compound  case  theory  remark  result
clean (100)-oriented TiN surface  reaction LaCp3 → La(C5H5)2* + C5H5* (LaCp3 = tris(cyclopentadienyl)lanthanum) at a full inhibitor layer of aniline (bound by aniline → C6H6N* + ½ H2; 4.5 per nm²), 1.78 nm² cell  rev-vdW-DF2//r2SCAN+rVV10  not checked against measurements; a surface atom is drawn up, over an unknown barrier; from a constrained structure, not a true saddle  transition-state energy relative to the separated reactants 7.38 eV; ΔE_TS = E_TS(with inhibitor) − E_TS(without inhibitor), best site on each surface 7.92 eV
amorphous SiO2 film surface with an areal OH density of 4.1/nm²  reaction [C4H12NSi]* + Ru(cymene)(chd) → [C4H12NSi]Ru(cymene)* + chd (Ru(cymene)(chd) = (1,3-cyclohexadiene)(p-cymene)ruthenium) at a full inhibitor layer of bis(dimethylamino)dimethylsilane (bound by SiMe2(NMe2)2 + H* → SiC4H12N* + C2H7N; 2.1 per nm²), 1.45 nm² cell, gas at 10 Pa  transition-state theory on ωB97M-V//r2SCAN+rVV10  not checked against measurements; no saddle was found; one patch of a glass that a learned potential made; the products lie above the transition state; the slab has a lower form; with estimated vibrations  log10 of the fraction of impinging molecules that react at 250 °C -27.0
Ru(0001) surface covered by disordered RuO2 with 3.8 OH/nm² (Ru native-oxide model)  reaction O-H* + Ru(EtCp)2 → O-Ru(EtCp)* + EtCpH (Ru(EtCp)2 = bis(ethylcyclopentadienyl)ruthenium) at a full inhibitor layer of pyridine (bound by pyridine → pyridine*; 1.9 per nm²), 1.57 nm² cell  optB88-vdW//r2SCAN+rVV10  not checked against measurements; an unconfirmed saddle; its electronic state is in doubt; one patch of a glass that a learned potential made; the reference layer relaxed to a lower form  transition-state energy relative to the separated reactants 0.42 eV; E_a from the adsorbed state 1.81 eV; ΔE_TS = E_TS(with inhibitor) − E_TS(without inhibitor), best site on each surface 0.32 eV
bare (111) face of copper  dicarbonyl(cyclopentadienyl)(ethyl)ruthenium adsorbed on a full inhibitor layer of aniline (bound by aniline → C6H6N* + ½ H2; 5.4 per nm²), less one molecule per cell,, 1.48 nm² cell  r2SCAN+rVV10  -  shortest O–H distance between the molecule and an inhibitor (O in the molecule, H in the inhibitor) 2.52 Å; height of the precursor's Ru relative to the undisturbed layer's topmost non-H atom 3.5 Å; adsorbate net charge from Bader analysis -0.02 e
W(110) surface covered by half a monolayer of oxygen on triply coordinated sites in a (2×1) pattern  tetrakis(dimethylamido)hafnium adsorbed on a full inhibitor layer of (dimethylamino)trimethylsilane (bound by SiMe3(NMe2) → SiC3H9* + C2H6N*; 1.2 per nm²), 1.70 nm² cell  transition-state theory on rev-vdW-DF2//r2SCAN+rVV10  not checked against measurements; with estimated vibrations  E_a(molecular desorption, 250 °C) in the Arrhenius rate law 0.64 eV; log10 of the molecular desorption rate constant in s⁻¹ at 150 °C 11.4; log10 of the molecular desorption rate constant in s⁻¹ at 250 °C 12.9
amorphous HfO2 film surface with an areal OH density of 6.7/nm²  reaction HfCl4 → HfCl3* + Cl* at a full inhibitor layer of phenylphosphonic acid (bound by PhPO3H2 + OH* → PC6H5O3* + H* + H2O; 3.3 per nm²), less one molecule per cell,, 1.19 nm² cell, gas at 10 Pa  transition-state theory on optB88-vdW//r2SCAN+rVV10  not checked against measurements; one patch of a glass that a learned potential made; with estimated vibrations  log10 k_fwd (k_fwd in s⁻¹, adsorbed reactant) at 250 °C 2.8
bare Ru(0001)  tetrakis(dimethylamido)hafnium adsorbed on a full inhibitor layer of benzenethiol (bound by PhSH → C6H5S* + ½ H2; 1.9 per nm²), less one molecule per cell,, 1.57 nm² cell  r2SCAN+rVV10  not checked against measurements; the inhibitors move aside, over an unknown barrier  energy of molecular adsorption, with negative values meaning bound -2.86 eV
bare W-terminated (0001) WC  reaction [C4H12NSi]* + Hf(NMe2)4 → NMe2* + [C4H12NSi]Hf(NMe2)3* (Hf(NMe2)4 = tetrakis(dimethylamido)hafnium) at a full inhibitor layer of (dimethylamino)trimethylsilane (bound by SiMe3(NMe2) → SiC4H12N* + CH3*; 1.1 per nm²), 0.88 nm² cell  r2SCAN+rVV10  not checked against measurements; from a constrained structure, not a true saddle  transition-state energy relative to the separated reactants 2.39 eV; E_a from the adsorbed state 3.41 eV